DFT results

Calculations on a surface Ru atom (bonded to H and 9 Ru; 1.2 Å below the adsorbate-free surface's top heavy atom) beside intact adsorbed SiMe3(NMe2) on Ru(0001), with a quarter layer of O in hcp hollows (2×2) (coverage 0.99 per nm²) with r²SCAN ΔSCF on r²SCAN+rVV10 geometries (remark: its lab check passed, but had no case like this) yield a Ru 3d5/2 core-level binding energy (CLBE, Fermi-level reference, aligned to one measured peak) of 279.55 eV, a Ru 3d5/2 CLS relative to the substrate component of -0.44 eV, an initial-state Ru 3d5/2 chemical shift referenced to the substrate signal of -0.40 eV and a final-state relaxation term in BE(Ru 3d5/2) − BE(substrate Ru 3d5/2) of -0.04 eV.